PET-MAD-S 1.6 (machine-learned potential) run on Cd3Zn2S4Te [R3m] (remark: without LO-TO splitting) finished: highest zone-center phonon frequency = 328 cm-1